HSE gives interstitial Ta in β-SiC (in the q = +3 charge state) (remark: from a small supercell, whose images affect the defect strongly) a d(Ta–C) to the closest C atom of 1.87 Å, a nearest-neighbor Ta–Si distance (2 Si atoms) of 2.23 Å, a d(Ta–C) for the 2nd–5th nearest C atoms of 2.28 Å and an interatomic distance r(Ta–Si) to the 3rd through 4th closest Si atoms of 2.46 Å.